* one Hf atom on free-standing pristine graphene, at the transition state for passing through: r2SCAN+rVV10 (remark: the spin state depends on the k-mesh) Hirshfeld-partitioned spin magnetization on Hf 0.14 Bohr magnetons, total magnetic moment 2 Bohr magnetons
* bare TiSi₂ (C54) (001), reaction Hf(OtBu)4 → Hf(OtBu)3* + OtBu* (Hf(OtBu)4 = tetrakis(tert-butoxo)hafnium), 1.57 nm² periodic slab, gas held at 10 Pa: transition-state theory on optB88-vdW//r2SCAN+rVV10 (remark: r2SCAN+rVV10 missed its lab check on sticking probabilities; the saddle may be that of another motion; the slab has a lower form) log10 of the surface reaction rate constant relative to the adsorbed state, k in s⁻¹, T = 250 °C 6.5